Simulation summary

formula  symmetry  method  E_form [eV atom⁻¹]
Mg2SnSiO6  #146  SevenNet-0 (machine-learned potential)  -2.38
LiKBr2  #123  PET-MAD-S 1.6 (machine-learned potential)  -1.75
Ta4NbMo3C4  Pm  PBEsol  -0.46
Ge4S4SeTe3  #160  PET-MAD-S 1.6 (machine-learned potential)  -0.10